Calculated properties

[DFT (PBEsol)] Ni₂AlRu₆Nb₃ (space group Immm): cell volume per atom = 13.9 Å³ per atom
[DFT (PBEsol)] PtPdV (space group Fddd): cell volume per atom = 14.0 Å³ per atom